When the arsenic-oxygen pair ($\mathrm{As_{Si}}$–$\mathrm{O_{i}}$) in diamond cubic Si (charge +1, atom: As with 4 Si at 2.38 to 2.43 Å and 1 O at 2.95 Å, part of the defect) is calculated with HSE06 ΔSCF on r²SCAN geometries (remark: such values missed their lab check; one k-point can split like atoms by about 0.3 eV), the core-level As 3d binding-energy shift (relative to As on Si's site at charge +1) is -0.14 eV. When an As atom (bonded to 1 Al at 2.47 Å, 1 As at 2.55 Å, 1 Ga at 2.55 Å and 1 In at 2.75 Å; 2.5 Å from the defect's centre; 1.1 Å into the In0.5Ga0.5As from the interface) at an As dangling bond (backed by one Al, one Ga and one In) (charge +1; 0.9 Å into the In0.5Ga0.5As from the interface) in a stack of Al$_{2}$O$_{3}$/As-terminated In$_{0.5}$Ga$_{0.5}$As(001) is calculated with PBEsol ΔSCF on HSE06 geometries (remark: atoms' shifts narrowly missed their lab check; one small model of the interface; the alloy is an ordered stand-in; atoms move off their sites; the defect has rebonded away from its first site), the core-level As 3d binding-energy shift (relative to the same atom without the defect) is 1.10 eV, the initial-state part of the As 3d shift (relative to the same atom without the defect) is 1.27 eV and the final-state (screening) part of the As 3d shift (relative to the same atom without the defect) is -0.17 eV.